First-principles data

PdSnF6 (R-3m)
functional: HSE06
calculated energy band gap: 2.68 eV

K2TlPO4 (Imm2)
functional: HLE17
remark: doubtful
mh* (harmonic average over directions): 1.744 m_e